Q: What does r2SCAN molecular dynamics give for the recoil ejection of GeCl from the surface of Ge(100)-(2×1), with one Cl on each dimer atom (kick 25° from the outward normal at a random open azimuth to the group GeCl as a whole, which has 3 Ge-Ge bonds to the surface and whose Ge lies 2.03 Å below the highest atom, 1.28 nm² cell at 0 K, one trajectory after a recoil of 6.356 eV, the departing fragment being the kicked atoms with any ligands that hung on them, less any that have broken away)?
A: The greatest force pulling the departing fragment back is 3.20 eV/Å and the Δz at F_max for the departing fragment is 0.86 Å.

Task: estimate the HISS + one-dimensional multiphonon theory with HSE06 coupling result for Os(Sn) in rutile SnO₂ (overall spin moment 2 μB when the defect charge is +2, 3 μB when it is +1, metastable arrangement when it is +2) (remark: from an extrapolated curve; other routes probably dominate; such values missed their lab check badly, and real capture can be far faster).
Answer: hole capture cross section by direct multiphonon emission at 300 K for the defect in charge state +1 3.9e-20 cm²

Task: estimate the r2SCAN result for an O atom (bonded to 1 In, 1 Ga and 2 Zn; 2.64 Å from the defect) at an O vacancy holding two H (charge 0; as two H on metals; the missing O was bonded to 3 In and 1 Zn; nearest metals Zn at 2.3 Å, In at 2.3 Å, In at 2.4 Å, In at 2.5 Å and In at 3.0 Å) in a-InGaZnO (In:Ga:Zn = 1:3:6) (remark: such values missed their lab check; a learned potential made the glass).
Answer: ¹⁷O NMR quadrupolar coupling parameter C_Q -1.29 MHz and asymmetry parameter η of the electric field gradient tensor 0.00

Q: What does HSE06 give for the Lu(Hf)–Sn(Hf) pair in monoclinic HfO₂ (space group P2₁/c, No. 14) (global-minimum configuration found for each charge state) (remark: not checked against measurements)?
A: The lowest principal value of the force dipole tensor at defect charge q = -1, Fermi level at the top of the valence band (positive when it dilates the crystal) is 3.4 eV, the elastic dipole P_mid (intermediate eigenvalue, positive for outward expansion of the crystal), charge -1, EF = VBM is 6.1 eV and the largest principal value of the elastic dipole tensor in charge state -1 with the Fermi level at the VBM (positive for lattice expansion) is 13.7 eV.

Q: What does optB88-vdW//rev-vdW-DF2 give for N₂H₄* → NH₂NH* + H* on Mo(110) precovered with 12.5 CO/nm² (cell cross-section 1.12 nm^2) (remark: the same calculation in rev-vdW-DF2 missed its lab check on clean surfaces' barriers; any barrier to entering the layer is left out)?
A: The transition-state energy relative to the gas-phase reactant is -0.09 eV.

Q: What does r2SCAN ΔSCF on r2SCAN+rVV10 geometries give for a surface O atom (bonded to 3 In, and to Hf of the adsorbate; 0.3 Å below the adsorbate-free surface's top heavy atom) beside intact adsorbed Hf(NEtMe)4 on clean bixbyite In₂O₃(111) surface (0.56 nm⁻² coverage) (remark: its lab check passed, but had no case like this)?
A: The BE(O 1s) relative to E_vac of the surface prior to adsorption (single-line experimental calibration) is 535.13 eV, the O 1s core-level shift with respect to the substrate line is 0.19 eV, the O 1s core-level shift excluding final-state screening, relative to the same line of the substrate is 0.10 eV and the relaxation contribution to the O 1s chemical shift with respect to the substrate peak is 0.09 eV.

Q: What does r2SCAN+rVV10 give for a polar Pca2_1 Hf₀.₅Zr₀.₅O₂(001) slab between the Ti faces of two TiN(111) electrodes shorted together (8 cation planes thick, ordered alloy, rock-salt TiN strained to fit the film, abrupt single-domain model, polarization counted from cubic fluorite, polarized from bottom to top, with one added H atom between cation planes 6 and 7 from the bottom, one per 79 Å², neutral cell) (remark: not checked against measurements; the film became distorted at an interface)?
A: The nearest Zr neighbor distance of the added H, relaxed geometry is 2.05 Å, the nearest O neighbor distance of the added H, relaxed geometry is 2.20 Å and the nearest Hf neighbor distance of the added H, relaxed geometry is 2.02 Å.

Q: What does HSE06 on r2SCAN geometries give for an O atom (neighbours Zn at 2.01 Å (which has 4 O), In at 2.07 Å (4 O), In at 2.23 Å (6 O), In at 2.30 Å (6 O); 3.77 Å from the defect) at an O vacancy holding one H (charge -1; as H on metal; the missing O was bonded to 2 In and 1 Ga; nearest metals Ga at 1.6 Å, In at 1.6 Å, In at 2.8 Å, Ga at 3.2 Å and Zn at 3.5 Å) in a-InGaZnO (In:Ga:Zn = 2:1:2) (remark: such values missed their lab check; a learned potential made the glass; it may ionize in a larger cell; metals trap two of the electrons, and in HSE06 such forms are almost never as stable as charge +1)?
A: The ¹⁷O NMR quadrupolar coupling parameter C_Q is 2.19 MHz and the asymmetry parameter η of the electric field gradient tensor is 0.53.

Task: estimate the rev-vdW-DF2 result for AlI(ads) → Al(ads) + I(ads) on CoAl(110) (Al/Co termination) with 5.5 P nm⁻² preadsorbed (cell cross-section 0.91 nm^2) (remark: this method puts whole depositions too far uphill; the program warned about an electronic state).
Answer: reaction energy at infinite separation of the adsorbed species 0.74 eV

Q: What does r2SCAN give for Sn on Zn's site in wurtzite ZnO (space group P63mc) (net spin 0 μB at charge +2 and 1 μB at charge +1) (remark: one charge would lose its carrier to a band; depends on the cell's size; such energies were too low in their lab check)?
A: The vertical defect-to-conduction-band transition energy, initial charge +1 is 0.32 eV and the vertical emission energy for radiative hole capture at charge state +1 is 0.93 eV.

Q: What does HSE06 give for near-interface N vacancy in Si₃N₄/GaN(11̄00) (3-coordinated site (all Si) in amorphous Si₃N₄, 5.2 Å away from interface 2) (remark: one site in one model; shallow levels aren't counted; its rebonding leaves an atom further out short of a bond)?
A: The energetically favoured charge state with EF at the top of the GaN valence band is 3 e and the q (EF at GaN CBM) is 1 e.

Task: estimate the r2SCAN ΔSCF on r2SCAN+rVV10 geometries result for a C atom (bonded to 2 H and 2 C; 3.0 Å above the adsorbate-free surface's top heavy atom) of intact adsorbed BuSH on clean (100) facet of the cubic polymorph of TaN (distorted structure) (0.65 nm⁻² coverage) (remark: not checked against measurements; the thin slab distorts; the surface is metastable, as it has a lower form; the slab is probably too thin, so it may be 0.4 eV off).
Answer: initial-state part of the C 1s shift (relative to C bonded to 2 H and 2 C in gaseous BuSH, 1.52 and 1.53 Å from its heavy neighbours, after adding the adsorbate-free surface's work function) 0.72 eV

Task: estimate the harmonic transition-state theory on rev-vdW-DF2 result for splitting of chemisorbed CH₃CH₂CH₂ into adsorbed CH₃CHCH₂ and a hydrogen adatom on Al-terminated Ni₂Al₃(101̄1) (remark: this method missed its lab check on barriers).
Answer: log10(k1/s⁻¹), forward step, T = 200 °C 3.0, log10(k1/s⁻¹), forward step, T = 300 °C 4.8, log10(k1/s⁻¹), forward step, T = 400 °C 6.0 and log10 kb (s⁻¹ per site, unit coverages) at 300 °C 2.5

Q: What does DD-PBE0 on HSE06 geometries give for Be on B's site next to interstitial H in BN (space group F-43m) (charge -1, spin 1/2, about C3v symmetry, nucleus: N with 4 B at 1.56 to 1.58 Å, 3.09 Å from the atom with the most spin, mean of 3 alike) (remark: this charge is never the stable one)?
A: The ¹⁴N isotropic hyperfine coupling constant is 8.12 MHz, the axial part b of the ¹⁴N hyperfine interaction (A∥ = a_iso + 2b) is 0.21 MHz, the ¹⁴N quadrupole coupling constant e²qQ/h is -0.06 MHz and the Voronoi spin population of the atom is 0.004 electrons.

Q: What does a mean-field microkinetic model on r2SCAN+rVV10//rev-vdW-DF2 (worse than guessing on published processes) give for thermally activated (plasma-free) ALD of Mo₅Si₃ on Mo₅Si₃(110) with Si termination, exposures in the order Mo(CO)₆, SiHCl₃, H₂ (doses: 10 Pa for 2 s then 100 Pa for 10 s then 100 Pa for 10 s, with 5 s purges) (remark: this model missed its lab check; growth from the precursor alone may be false; the model has no sink for the precursor's carbon, so any that stays limits growth; some by-products' volatility is assumed; no growth of Mo5Si3; that may be false, as this functional puts deposition too far uphill)?
A: The net per-cycle Mo growth at 300 °C is 0.070 atoms/nm² and the net per-cycle Si growth at 300 °C is 0.0070 atoms/nm².

Q: What does ωB97M-V without VV10//ωB97X-D3(BJ) give for gaseous Se(OH)(OtBu) (name: (tert-butoxo)(hydroxo)selenium) (remark: not checked against measurements)?
A: The average static electronic dipole polarizability is 13.0 Å3.